Calculated properties

tetragonal Ru$_4$FeIr$_4$ [No. 139], (100)-oriented surface, 8.0 Å thick film; DFT-r2SCAN; net magnetization: 0.44 μB/atom
Rh3Ni [Fmmm]; r²SCAN+rVV10; net magnetization: 0.43 μB/atom